Computed values

| Compound | Space group | Case | Theory | Result |
|---|---|---|---|---|
| NiSi | Pnma, no. 62 | pair of carbon atoms substituting for nickel in off-center positions, MnP prototype, supercell of 96 sites, d = 5.11 Å, d_site = 4.08 Å, no host neighbours in common, both C next to 4 Si and 1 Ni each | r²SCAN | change in the relaxation volume on pairing 0.2 Å³; largest displacement of a host atom 0.63 Å; Bader charge of C (the lower of its 2 distinct values) -2.54 e; Bader charge of C (the higher of its 2 distinct values) -2.52 e; shortest C-Si distance 1.89 Å; displacement of C off the lattice site (the lower of its 2 distinct values) 0.90 Å |
| Mo | Im3̄m, no. 229 | defect pair of chlorine and off-center fluorine, each replacing one molybdenum atom,, 108-site supercell, pair separation 2.41 Å, lattice-site separation 2.73 Å, no common host neighbors, F coordinated by 4 Mo | r²SCAN | change in the relaxation volume on pairing 2.3 Å³; largest displacement of a host atom 0.13 Å; Bader charge of Cl -0.72 e; shortest Cl-Mo distance 2.38 Å; displacement of Cl off the lattice site 0.80 Å; Bader charge of F -0.78 e |
| Ru | P63/mmc, no. 194 | defect pair of interstitial hydrogen and off-center fluorine substituting for ruthenium, 96-site cell, pair separation 2.23 Å, no common host neighbours, F with 3 and H with 5 Ru neighbours | r²SCAN | change in the relaxation volume on pairing -0.5 Å³; largest displacement of a host atom 0.08 Å; Bader charge of F -0.68 e; shortest F-Ru distance 2.11 Å; displacement of F off the lattice site 0.76 Å; Bader charge of H -0.18 e |
| Cu | Fm3̄m, no. 225 | interstitial O paired with Co substituting for Cu, supercell of 108 sites, pair distance 3.14 Å, 3 shared host neighbours, O with 6 neighbouring Cu | r²SCAN | change in the relaxation volume on pairing -0.2 Å³; largest displacement of a host atom 0.19 Å; Bader charge of Co 0.20 e; shortest Co-Cu distance 2.52 Å; displacement of Co off the lattice site 0.04 Å; Bader charge of O -1.14 e |
| Nb | Im3̄m, no. 229 | interstitial-interstitial H–O complex, 108-site cell, d(H–O) = 3.27 Å, 1 host neighbor in common, CN(H–Nb) = 4, CN(O–Nb) = 6 | r²SCAN | change in the relaxation volume on pairing 0.2 Å³; largest displacement of a host atom 0.41 Å; Bader charge of H -0.67 e; shortest H-Nb distance 1.90 Å; Bader charge of O -1.38 e; shortest O-Nb distance 2.04 Å |